Calculated properties

Calculations on Sc3GaN4 [I4/mmm] (at 10 GPa) with HSE06 hybrid DFT yield a theoretical band gap of 1.56 eV. Calculations on TiTa2C3 [Immm] (on the lattice of HfTa2C3) with DFT (PBEsol) yield an average DOS within approximately ±0.2 eV of the Fermi level of 0.324 states/eV per atom. With DFT (PBEsol), we obtain for MgBe₅S₂Te₄ [P3m1] (ε_[0001] = -3%, uniaxial) a theoretical band gap of 0.63 eV. Calculations on BeZn₂SeTe₂ [P3m1] with DFT (PBEsol) yield a mh* (harmonic average over directions) of 0.238 m0, a G_Hill of 29.50 GPa, a polycrystalline Young's modulus (Hill) of 75.74 GPa, an elastic constant C11 of 101.8 GPa and an elastic constant C12 of 37.00 GPa. Calculations on Al2SiS [I-42d] with DFT (PBEsol) yield a formation energy from the elements of -0.34 eV atom⁻¹. With DFT (PBEsol), we obtain for chalcopyrite CuAlS₂ a lowest zone-centre optic mode frequency (negative when imaginary) of 80.85 cm⁻¹, an average ε∞ of 6.909, a long-wavelength index of refraction (isotropic average) of 2.628 and a refractive index difference ne − no of -0.015. When CuAlS2 (I-42d) is measured, the refractive index is 2.4 (chalcopyrite). With PET-MAD-S 1.6 (machine-learned potential), we obtain for SrCaBeP₂ [Cmc2₁] a lowest zone-centre optic mode frequency (negative when imaginary) of 93.13 cm⁻¹, a Tr(κL)/3 at 300 K of 1.699 W/(m K) and a directionally averaged lattice thermal conductivity at 300 K without isotope scattering of 1.703 W/(m K). With DFT (PBEsol), we obtain for Ir₈PdPt [P4/m] a bulk elastic modulus of 356 GPa.